DFT results

quartz-type GeO₂; DFT-PBEsol; lattice constant a: 4.987 Å; lattice parameter c: 5.719 Å; vs experiment: a = 4.972, c = 5.648 Å (quartz type)
LaCo4Zn (P-6m2); DFT-PBEsol; lattice constant a: 5.035 Å; lattice parameter c: 3.898 Å; theoretical density: 8.538 g/cm3; mean NN distance: 2.502 Å; mean separation ⟨d⟩ between cobalt and its 6 closest neighbors: 2.436 Å
c-BN, B-site Al, 1 in 27; DFT (r2SCAN); lattice constant a: 3.642 Å; doped-site bond distance d_avg, averaged over the 4 nearest neighbours: 1.745 Å; volume change per atom: 2.691 %
Mg6CdZnO8 (P4/mmm); DFT-PBE; lattice constant a: 4.364 Å; lattice parameter c: 8.680 Å
ordered Sc₀.₅In₀.₅N (P4/mmm), N-site Se (next to 2 In and 4 Sc), 1 in 16; DFT-PBEsol; lattice constant a: 3.272 Å; lattice parameter c: 4.680 Å; doped-site bond distance d_avg, averaged over the 6 nearest neighbours: 2.531 Å; volume change per atom: 4.929 %
ordered Sn₀.₁₂₅Si₀.₃₇₅Ge₀.₅ (P4̄m2); DFT-PBE; lattice constant a: 4.061 Å; lattice parameter c: 11.51 Å
InGa₂PAs₂ (P3m1), Ga-site Cd (next to 1 As and 3 P), 1 in 8; DFT-PBE; lattice constant a: 4.114 Å; lattice parameter c: 10.21 Å; doped-site bond distance d_avg, averaged over the 4 nearest neighbours: 2.581 Å; volume change per atom: 1.053 %
ZrCd2 (I4/mmm); DFT-PBEsol; lattice constant a: 3.118 Å; lattice parameter c: 12.63 Å; theoretical density: 8.549 g/cm3; mean NN distance: 3.028 Å; separation of the closest pair of atoms: 3.007 Å